{"compound": "trigonal Pt2ZnGe2", "space_group": "#164", "system": "under 8 GPa", "method": "r2SCAN+D3(BJ)", "DOS within ~0.2 eV of EF [states/eV per atom]": 0.362}
{"compound": "rhombohedral GdInS2", "space_group": "#166", "method": "GGA-PBEsol", "net magnetic moment μ [Bohr magnetons per atom]": 1.8}